{"formula": "m-hafnium oxide", "case": "V_O-V_O pair, charge -1, spin 1/2, on the O site with 4 Hf at a mean 2.20 Å and the O site with 4 Hf at a mean 2.20 Å, about Ci symmetry, nucleus: O with 3 Hf at 2.05 to 2.10 Å, 2.05 Å from the atom with the most spin, mean of 2 alike", "xc": "r2SCAN on HSE06 geometries", "remark": "in a test radical the isotropic part was over 25% off the all-electron value", "isotropic ¹⁷O hyperfine coupling a [MHz]": 0.69, "axial ¹⁷O hyperfine coupling b (A∥ = a + 2b) [MHz]": -1.74}
{"formula": "monoclinic gallium oxide", "case": "As_O center, charge +2, spin 1/2, on the O site with 3 Ga at a mean 1.91 Å, about C1 symmetry, nucleus: O with 1 As at 1.83 Å and 2 Ga at 1.93 to 2.13 Å, 1.83 Å from the atom with the most spin", "xc": "r2SCAN on HSE06 geometries", "remark": "this charge is never the stable one; in a test radical the isotropic part was over 25% off the all-electron value", "isotropic ¹⁷O hyperfine coupling a [MHz]": -10.6, "axial ¹⁷O hyperfine coupling b (A∥ = a + 2b) [MHz]": -9.79}
{"formula": "InGaZnO4", "sg": "P2/m", "case": "vacancy of In next to a vacancy of O, Ga and Zn ordered in rows, charge 0, spin 1/2, on the In site with 6 O at a mean 2.19 Å and the O site with 3 In and 1 Zn at a mean 2.12 Å, about Cs symmetry, nucleus: O with 1 Zn at 2.02 Å and 2 In at 2.22 Å, with the most spin", "xc": "r2SCAN on HSE06 geometries", "remark": "in a test radical the isotropic part was over 25% off the all-electron value", "isotropic ¹⁷O hyperfine coupling a [MHz]": -94.2, "axial ¹⁷O hyperfine coupling b (A∥ = a + 2b) [MHz]": -117}
{"formula": "alpha-quartz SiO2", "sg": "P3221", "case": "Re on Si's site, charge -1, spin 2, about C2 symmetry, nucleus: O with 1 Si at 1.57 Å and 1 Re at 1.95 Å, 1.95 Å from the atom with the most spin, mean of 2 alike", "xc": "DD-PBE0 on HSE06 geometries", "remark": "the ground state is unsure", "isotropic ¹⁷O hyperfine coupling a [MHz]": -4.56, "axial ¹⁷O hyperfine coupling b (A∥ = a + 2b) [MHz]": 2.28, "quadrupole coupling eQVzz/h of ¹⁷O [MHz]": -4.06, "net spin on the atom (in its Voronoi cell) [electrons]": 0.164}
{"formula": "corundum (alumina)", "case": "N_i center, charge +1, spin 1, about C1 symmetry, nucleus: O with 4 Al at 1.84 to 2.01 Å, 2.57 Å from the atom with the most spin", "xc": "PBEsol on HSE06 geometries", "remark": "a lower, rearranged state exists; the ground state is unsure", "isotropic ¹⁷O hyperfine coupling a [MHz]": -6.21, "axial ¹⁷O hyperfine coupling b (A∥ = a + 2b) [MHz]": -3.89, "quadrupole coupling eQVzz/h of ¹⁷O [MHz]": 2.38, "net spin on the atom (in its Voronoi cell) [electrons]": 0.044}
{"formula": "monoclinic HfZrO4 (HZO)", "sg": "Pc", "case": "O_i center, polar orthorhombic phase, Hf and Zr in alternate (001) planes, charge +1, spin 1/2, about C1 symmetry, nucleus: O with 2 Hf at 2.06 to 2.10 Å and 1 Zr at 2.19 Å, 3.4 Å from the atom with the most spin", "xc": "r2SCAN on HSE06 geometries", "remark": "this charge is never the stable one; in a test radical the isotropic part was over 25% off the all-electron value", "isotropic ¹⁷O hyperfine coupling a [MHz]": -6.43, "axial ¹⁷O hyperfine coupling b (A∥ = a + 2b) [MHz]": -5.24}
{"formula": "hafnon (hafnium silicate)", "case": "V_Hf center, charge +2, spin 1, about C2 symmetry, nucleus: O with 1 Si at 1.70 Å and 1 Hf at 2.34 Å, with the most spin, mean of 2 alike", "xc": "PBEsol on HSE06 geometries", "remark": "the state is in doubt", "isotropic ¹⁷O hyperfine coupling a [MHz]": -10.1, "axial ¹⁷O hyperfine coupling b (A∥ = a + 2b) [MHz]": -47.2, "quadrupole coupling eQVzz/h of ¹⁷O [MHz]": -9.40, "net spin on the atom (in its Voronoi cell) [electrons]": 0.647}
{"formula": "sinoite (disilicon dinitride oxide)", "case": "V_N-H_i pair, charge +1, spin 1/2, about C1 symmetry, nucleus: O with 2 Si at 1.59 to 1.64 Å, 4.62 Å from the atom with the most spin", "xc": "PBEsol on HSE06 geometries", "remark": "this charge is never the stable one", "isotropic ¹⁷O hyperfine coupling a [MHz]": -14.5, "axial ¹⁷O hyperfine coupling b (A∥ = a + 2b) [MHz]": -6.31, "quadrupole coupling eQVzz/h of ¹⁷O [MHz]": -4.67, "net spin on the atom (in its Voronoi cell) [electrons]": 0.037}
{"formula": "bixbyite indium oxide", "case": "C_O-V_O pair, charge +1, spin 1/2, about C1 symmetry, nucleus: O with 4 In at 2.12 to 2.26 Å, 2.92 Å from the atom with the most spin", "xc": "PBEsol on HSE06 geometries", "remark": "this charge is never the stable one", "isotropic ¹⁷O hyperfine coupling a [MHz]": -23.9, "axial ¹⁷O hyperfine coupling b (A∥ = a + 2b) [MHz]": -9.77, "quadrupole coupling eQVzz/h of ¹⁷O [MHz]": 1.76, "net spin on the atom (in its Voronoi cell) [electrons]": 0.059}